First-principles data

Calculations on Ag2HgGeTe2S2 (C2) with r2SCAN meta-GGA yield a mean distance from Te to its 4 nearest neighbours of 2.745 Å and a mean distance from S to its 4 nearest neighbours of 2.535 Å. Calculations on ordered ZnS0.75Te0.125Se0.125 (Pm) with DFT (PBEsol) yield a mean distance from Te to its 4 nearest neighbours of 2.535 Å and a mean distance from Se to its 4 nearest neighbours of 2.414 Å. Calculations on ordered Cs0.5K0.5NaTe0.75Se0.25 (Pm) with HSE06 hybrid DFT yield a mean distance from Te to its 4 nearest neighbours of 3.139 Å and a mean distance from Se to its 4 nearest neighbours of 3.000 Å. Calculations on Ir2As2TeSe (P21) with HSE06 hybrid DFT yield a mean distance from Te to its 4 nearest neighbours of 2.578 Å and a mean distance from Se to its 4 nearest neighbours of 2.532 Å. With DFT (PBEsol), we obtain for Cd3ZnTeSe3 (Cm) a mean distance from Te to its 4 nearest neighbours of 2.732 Å and a mean distance from Se to its 4 nearest neighbours of 2.593 Å. With r²SCAN+D3(BJ), we obtain for TiTe3 (P21/m) a mean distance from Te to its 4 nearest neighbours of 2.924 Å. Calculations on OsSbTe (P21/c) with HSE06 hybrid DFT yield a mean distance from Te to its 4 nearest neighbours of 2.666 Å. Calculations on BeZn2Te2Se (Cm) with HSE06 hybrid DFT yield a mean distance from Te to its 4 nearest neighbours of 2.573 Å and a mean distance from Se to its 4 nearest neighbours of 2.447 Å. Calculations on MgAg2SiTe2S2 (C2) with r2SCAN meta-GGA yield a mean distance from Te to its 4 nearest neighbours of 2.736 Å and a mean distance from S to its 4 nearest neighbours of 2.439 Å. With r2SCAN meta-GGA, we obtain for ordered CuAlTe0.75Se0.25S (P1) a mean distance from Te to its 4 nearest neighbours of 2.571 Å. Calculations on ordered Cd0.5Hg0.5Te0.125S0.875 (P1) with HSE06 hybrid DFT yield a mean distance from Te to its 4 nearest neighbours of 2.774 Å. With HSE06 hybrid DFT, we obtain for ordered Mg0.5Zn0.5Te (Pm) a mean distance from Te to its 4 nearest neighbours of 2.731 Å. With HSE06 hybrid DFT, we obtain for BeMg2Te2Se (Cm) a mean distance from Te to its 4 nearest neighbours of 2.668 Å. Calculations on Cd5HgS3TeSe2 (Cm) with r2SCAN meta-GGA yield a mean distance from Te to its 4 nearest neighbours of 2.784 Å and a mean distance from Se to its 4 nearest neighbours of 2.662 Å. Calculations on ordered Cd0.125Hg0.125Zn0.75Te (Cm) with r2SCAN meta-GGA yield a mean distance from Te to its 4 nearest neighbours of 2.699 Å. Calculations on ordered Mg0.4Hg0.6Te0.6S0.2Se0.2 (C2221) with HSE06 hybrid DFT yield a mean distance from Te to its 4 nearest neighbours of 2.805 Å.